First-principles data

compound; functional; energy relative to the initial configuration [eV]
Si: the Si(001) surface with 1 C, 2 Ge and 1 H added, structure 4e5bd5; PBEsol; -0.29